First-principles data

WC run on AlCuNF [P3m1, trigonal] finished: calculated smallest valence-to-conduction band gap at the same k-point = 1.190 eV
vdW-DF-cx run on Sb2SeTe2 [R3m], +2% uniaxial strain along [11-20] finished: total energy per atom referenced to zero strain = 1.924 meV atom⁻¹, axial stress under uniaxial loading (tensile positive) = 1.040 GPa
r²SCAN run on MoWN2 [P-3m1, trigonal] (remark: doubtful: it includes the strain energy of another functional's geometry) finished: ΔEf = -0.4 eV per atom
MACE-MPA-0 (machine-learned potential) run on VFeLa2S6 [Fm-3m, cubic] finished: average volume per atom = 20 Å3/atom
PBEsol run on Na3F2Cl [C2/m, monoclinic] finished: electron band mass = 0.49 m_e
PBE run on MnCuTe2 [P-3m1] finished: DOS within ~0.2 eV of EF = 0.460 states/eV per atom, average Fermi velocity = 4.921 10⁵ m/s, electron spin polarization in an energy window around EF = 29.29 %, largest on-site spin moment = 3.844 μB
HSE06@PBE run on SnHfO4 [Cmmm, orthorhombic], +1% biaxial strain parallel to (001) finished: calculated bandgap energy = 4.1 eV
GFN1-xTB (tight binding) run on B5NP2As2 [R3m, rhombohedral] finished: average volume per atom = 11 Å3/atom
PBE+U run on V3Mn2Er3O14 [R-3m, rhombohedral] finished: average volume per atom = 11 Å3/atom
PBEsol run on NiAs-type TiAs [P6_3/mmc, hexagonal] finished: average volume per atom = 17 Å3/atom
MACE-MPA-0 (machine-learned potential) run on IrTi2HfSi4 [Pm, monoclinic], +3% biaxial strain parallel to (001) finished: average volume per atom = 15 Å3/atom
PET-MAD-S 1.6 (machine-learned potential) run on La2NP [R-3m, rhombohedral], -3% biaxial strain parallel to (0001) finished: average volume per atom = 21 Å3/atom